DFT results

- tetragonal Mg3Cd3Sb4 in P-42m, at p = 1.5 GPa: PET-MAD-S 1.6 (machine-learned potential) atomic volume 28.9 Å3/atom
- MgCl2 (magnesium dichloride), ultrathin sheet: MACE-MPA-0+D3(BJ) (machine-learned potential) in-plane ⟨Y2D⟩ 40.07 N/m
- rhombohedral Ta3MoO6 in R3, under uniaxial strain of +0.5% in the [0001] direction: PBEsol density of states N(E) averaged over approximately EF ± 0.2 eV 0.533 states/eV per atom, strain energy per atom 0.245 meV atom⁻¹, stress along the uniaxial loading direction (positive for tension) 1.705 GPa
- monoclinic Na3Li3Cl4I2 in P2/m, (100) biaxial strain, ε = +3%: PET-MAD-S 1.6+D3(BJ) (machine-learned potential) atomic volume 23.0 Å3/atom
- tetragonal CsKMgSe2 in P-4m2: PBEsol atomic volume 33.5 Å3/atom
- tetragonal TaNbN in P4/nmm: SevenNet-0 (machine-learned potential) (remark: without LO-TO splitting) highest phonon wavenumber at q = 0 (without LO–TO splitting) 430 cm⁻¹
- Hf2CSi in R-3m: PET-OMat-S (machine-learned potential) elastic tensor component C44 66.59 GPa, Poisson's ratio νH in the Hill approximation 0.315, longitudinal sound velocity vl (polycrystalline) 4.874 km s⁻¹, vt (polycrystal) 2.535 km s⁻¹, Debye temperature derived from elastic moduli 337.6 K
- monoclinic Ga6P4SbAs in Pm, (001) biaxial strain, ε = -1.2%: PBEsol atomic volume 21.4 Å3/atom
- WMo3Se8 in Pmm2: GW (G₀W₀@PBE) calculated band gap Eg 1.25 eV
- rhombohedral AuCu6 in R-3m, under uniaxial strain of -1.5% in the [0001] direction: PET-OMat-S (machine-learned potential) strain energy per atom 1.451 meV atom⁻¹, stress along the uniaxial loading direction (positive for tension) -2.388 GPa
- tetragonal WRuO4 in P-421m, (001) biaxial strain, ε = +2%: PBEsol strain energy per atom 11.65 meV atom⁻¹, average in-plane normal stress (+ tensile, − compressive) 8.686 GPa
- NiZnSn2 in P-3m1, -2% biaxial strain in the (0001) plane: PBE calculated band gap Eg 0.00 eV